tavorite-type LiFePO$_{4}$F (start: r²SCAN) was studied in spin-polarised G₀W₀@r2SCAN (with PBEsol+U's spin-orbit coupling added), where its E$_{g}$ (r²SCAN+G₀W₀+SOC) equals 4.14 eV, its conduction band edge spin splitting (r2SCAN+G0W0 with SOC) equals 0.00 eV and its spin-orbit-corrected offset of the lowest empty d level above E$_{C}$ in single-shot GW starting from r2SCAN equals 0.00 eV.